DFT results

crystal, case, theory, remark, basal-plane static dielectric constant at fixed strain, ε33^S (static)
"Li and Y co-doped wurtzite ZnO (4.17% and 4.17% of cation sites, respectively)", "fully relaxed Zn44Li2Y2O48 supercell, one special quasi-random structure", r²SCAN, not checked against measurements, 8.81, 10.21
wurtzite Ga0.75Sc0.25N with In on 12.5% of the cation sites, "stress-free, one quasi-random Ga30Sc12In6N48 cell", r2SCAN+rVV10, not checked against measurements, 10.64, 12.80
wurtzite GaN with Sc on 45.8% of the cation sites, "stress-free, one quasi-random Ga26Sc22N48 cell", r2SCAN+rVV10, not checked against measurements, 10.96, 14.37
"Mg and Zr co-doped wurtzite Al0.75Sc0.25N (2.08% and 2.08% of cation sites, respectively)", "fully relaxed Al34Sc12ZrMgN48 supercell, one special quasi-random structure", r2SCAN+rVV10, -, 9.24, 12.32
scandium-doped wurtzite AlN (8.33% of cation sites), "fully relaxed Al44Sc4N48 supercell, one special quasi-random structure", LDA, -, 8.50, 10.41
boron-doped wurtzite GaN (8.33% of cation sites), "(0001) film, -2% biaxial strain, one Ga44B4N48 SQS", PBEsol, not checked against measurements, 9.66, 11.30
"Ga and Y co-doped wurtzite AlN (4.17% and 4.17% of cation sites, respectively)", "fully relaxed Al44Ga2Y2N48 supercell, one special quasi-random structure", r²SCAN, -, 8.21, 9.69
anion-substituted WZ Al0.67Sc0.33N ([P] = 4.17% of anions), "fully relaxed Al32Sc16P2N46 supercell, one special quasi-random structure", LDA, -, 10.30, 13.65
"Ca and Zr co-doped wurtzite AlN (25% and 25% of cation sites, respectively)", "fully relaxed Al24Ca12Zr12N48 supercell, one special quasi-random structure", HSE06, -, 11.01, 15.81
wurtzite Al0.75Sc0.25N:Zr with 6.25% cation-site substitution and 2.08% of cation sites vacant for charge compensation, "(0001) film, -1% biaxial strain, one Al32Sc12Zr3N48 SQS", r²SCAN, not checked against measurements, 9.56, 14.55
yttrium-doped wurtzite GaN (16.7% of cation sites), "(0001) film, -1% biaxial strain, one Ga40Y8N48 SQS", PBEsol, not checked against measurements, 11.02, 12.89
yttrium-doped wurtzite AlN (8.33% of cation sites), "fully relaxed Al44Y4N48 supercell, one special quasi-random structure", r²SCAN, -, 8.48, 10.29
wurtzite-type AlN substituted with zinc on 12.5% of the cation sites and compensating nitrogen vacancies on 4.17% of the nitrogen sites, "fully relaxed Al42Zn6N46 supercell, one special quasi-random structure", HSE06, -, 7.82, 9.37
wurtzite Al0.75Sc0.25N:Si with 6.25% cation-site substitution and 2.08% of cation sites vacant for charge compensation, "(0001) film, -3% biaxial strain, one Al32Sc12Si3N48 SQS", LDA, not checked against measurements, 9.47, 11.79
"Ca and Ta co-doped wurtzite GaN (33.3% and 16.7% of cation sites, respectively)", "fully relaxed Ga24Ca16Ta8N48 supercell, one special quasi-random structure", LDA, not checked against measurements, 13.53, 15.06
lanthanum-doped wurtzite Al0.67Sc0.33N (2.08% of cation sites), "fully relaxed Al31Sc16LaN48 supercell, one special quasi-random structure", r2SCAN+rVV10, -, 9.91, 13.59
"wurtzite AlN with In on 25% of the cation sites, with the dopants filling adjacent basal planes in turn", "stress-free, Al36In12N48 cell", LDA, -, 9.28, 10.17
"Mg and Ti co-doped wurtzite AlN (8.33% and 8.33% of cation sites, respectively)", "fully relaxed Al40Mg4Ti4N48 supercell, one special quasi-random structure", LDA, -, 8.93, 11.51
wurtzite AlN with Lu on 8.33% of the cation sites, "(0001) film at -1% biaxial strain, one quasi-random Al44Lu4N48 cell", r²SCAN, not checked against measurements, 8.06, 9.70
wurtzite GaN with Mg on 4.17% of the cation sites and Ti on 4.17% of the cation sites, "stress-free, one quasi-random Ga44Mg2Ti2N48 cell", PBEsol, not checked against measurements, 10.44, 11.72
"w-GaN:Sc with Sc at 33.3% of cation sites, filling adjacent (0001) cation layers successively", fully relaxed Ga32Sc16N48 supercell, PBEsol, not checked against measurements, 11.54, 12.62
wurtzite Zn0.67Mg0.33O:Al with 8.33% cation-site substitution and 4.17% of cation sites vacant for charge compensation, "fully relaxed Zn26Mg16Al4O48 supercell, one special quasi-random structure", r²SCAN, not checked against measurements, 7.27, 8.78
"Ca and Si co-doped wurtzite GaN (16.7% and 16.7% of cation sites, respectively)", "(0001) film, -2% biaxial strain, one Ga32Ca8Si8N48 SQS", PBEsol, not checked against measurements, 10.67, 12.50
"Mg and V co-doped wurtzite AlN (8.33% and 4.17% of cation sites, respectively)", "fully relaxed Al42Mg4V2N48 supercell, one special quasi-random structure", HSE06, -, 8.38, 10.04